DFT results

Q: What does r²SCAN give for a (111) slab of protactinium tantalum carbide (PaTaC2) in Pnma?
A: The work function is 3.40 eV.

Task: estimate the GGA-PBEsol result for a (101) slab of Ge2SiVW4 in I4/mcm.
Answer: work function 4.62 eV